Calculated properties

1. interstitial nitrogen at the (221)[1-10] Σ9 symmetric tilt grain boundary of CsCl-type NiAl, ground-state solute position, one solute per 0.74 nm² of boundary: r²SCAN minimum N-Al distance from the solute 1.93 Å, minimum N-Ni distance from the solute 1.94 Å, net atomic charge of the N solute (Bader) -2.48 e, site volume of the N solute from Voronoi tessellation 8.4 Å³
2. interstitial N at the metastable form of the coincidence interface of RuAl(110) with O-terminated α-quartz SiO2(0001), optimal segregation site, A = 1.26 nm² per solute, coincidence lattice of 10:6 surface meshes, azimuthal rotation 0°, SiO2 strained by 1.1% and -1%: r²SCAN (remark: an idealized interface, with no sites tried inside the SiO2; the partner has distorted; the clean interface may be only metastable; may not be fully relaxed; the host has moments that may be an artifact; the interface was relaxed in a higher electronic state) minimum N-Al distance from the solute 1.85 Å, minimum N-Ru distance from the solute 1.90 Å, net atomic charge of the N solute (Bader) -1.35 e, site volume of the N solute from Voronoi tessellation 12.2 Å³
3. N in an interstitial site at the commensurate RuAl(110)/TiN(111) interface with Ti termination on the TiN side, optimal segregation site, A = 1.64 nm² per solute, coincidence lattice of 13:21 surface meshes, azimuthal rotation 11.3°, TiN strained by 1.7% and -1.2%: r²SCAN (remark: an idealized interface, with no sites tried inside the TiN) minimum N-Al distance from the solute 1.92 Å, minimum N-Ti distance from the solute 2.00 Å, minimum N-Ru distance from the solute 2.01 Å, net atomic charge of the N solute (Bader) -1.76 e, site volume of the N solute from Voronoi tessellation 8.5 Å³
4. interstitial nitrogen at the (221)[1-10] Σ9 symmetric tilt grain boundary of CsCl-type RuAl, ground-state solute position, one solute per 0.80 nm² of boundary: r²SCAN minimum N-Al distance from the solute 1.92 Å, minimum N-Ru distance from the solute 2.00 Å, net atomic charge of the N solute (Bader) -1.61 e, site volume of the N solute from Voronoi tessellation 10.0 Å³
5. interstitial N at the coincidence interface of Al-terminated θ-CuAl2(001) with TiN(001), optimal segregation site, A = 0.72 nm² per solute, coincidence lattice of 1:4 surface meshes, azimuthal rotation 0°, TiN strained by 0.3% and 0.3%: r²SCAN (remark: an idealized interface, with no sites tried inside the TiN) minimum N-Al distance from the solute 1.95 Å, minimum N-Ti distance from the solute 2.00 Å, net atomic charge of the N solute (Bader) -2.42 e, site volume of the N solute from Voronoi tessellation 9.5 Å³
6. interstitial N at the Σ5 (310)[001] symmetric tilt grain boundary in L12 Al3Sc, most stable site, one solute atom per 1.06 nm²: r²SCAN minimum N-Al distance from the solute 1.92 Å, minimum N-Sc distance from the solute 2.27 Å, site volume of the N solute from Voronoi tessellation 10.3 Å³